First-principles data

[vdW-DF3-opt1] Zn3AgRh2 in No. 65 (remark: doubtful: it includes the strain energy of another functional's geometry): formation energy per atom = -0.33 eV atom⁻¹
[DFT-r2SCAN] Cu2Ni3Ru2 in No. 166, (11-20) facet, 5.2 Å film: ⟨dNN⟩ = 2.403 Å, separation of the film's two opposite outermost atomic planes = 3.730 Å, shortest interatomic distance = 2.340 Å
[RPA@r²SCAN] PdTi4Hf2Sb in No. 6: enthalpy of mixing ΔH_mix from the Pm-3 end members Ti6PdSb and Hf6PdSb = 8.724 meV atom⁻¹
[DFT-PBEsol] PuSbTe in No. 129, (100) facet, 8.5 Å film: DOS near EF (about ±0.2 eV) = 2.710 states/eV per atom, spin polarisation in the vicinity of the Fermi level = 95.11 %, largest local magnetic moment (spin contribution) = 5.007 μB
[DFT-HSE06] Ag2MoBr6, neutral Ag-on-Mo antisite in a sheet, 36-atom cell: work function = 6.58 eV
[DFT (LDA)] Ga2S2Te in No. 9, (010) facet, 10.4 Å film: calculated Eg^dir = 0.702 eV
[DFT-PBEsol] Ni3Pt4Ta2 in No. 12, (001) facet, 7.5 Å film: calculated band gap Eg = 0.00 eV
[DFT-r2SCAN] GaLa3O in No. 12, (110) facet, 12.4 Å film: work function = 2.37 eV
[PBEsol+SOC] SrSiO3 in No. 221, Ce substitutional on Sr, 1 in 8 (remark: doubtful): total spin moment ms of the cell = 1.401 μB, largest local magnetic moment (spin contribution) = 1.054 μB, magnitude of the largest atomic orbital magnetic moment = 0.608 μB
[r²SCAN+SOC] Al2Pt3La in No. 63, (110) facet, 19.0 Å film: DOS near EF (about ±0.2 eV) = 0.476 states/eV per atom
[EAM (force field)] W2Mo9 in C2/m, (100) surface, 9.6 Å film: surface energy = 2.47 J m-2
[rVV10] SbAsTe3 in No. 62 (remark: without LO-TO splitting): maximum zone-center phonon frequency (no LO-TO splitting) = 176 cm⁻¹